Calculated properties

amorphous Al2O3 with 7.2 F per nm², C atom (bonded to 3 H and C; one of 2 alike) of intact adsorbed iPrOH, coverage 0.90 per nm²
functional: r²SCAN ΔSCF on r²SCAN+rVV10 geometries
remark: its lab check passed, but had no case like this; one small patch, and a learned potential made the glass; the surface is metastable, as it has a lower form
C 1s core-level binding energy (CLBE, from the surface's pre-adsorption vacuum level, aligned to one measured peak): 291.51 eV